Crystal & Space group & System & Functional & Remark & Orientationally averaged specific residual resistivity (dilute limit) [μΩ cm per at.%] \\
\hline
tetragonal CuAl$_{2}$ intermetallic & I4/mcm & O$_\text{i}$-V$_\text{Cu}$ & LAK + defect scattering theory & not checked against measurements & 11.9 \\